| compound | case | theory | ΔE_mix vs. isostructural 2D BiSb3Se4Te2 and 2D BiSb3S4Te2 [meV atom⁻¹] |
|---|---|---|---|
| BiS2Sb3Se2Te2 | sheet | PBE | 4.901 |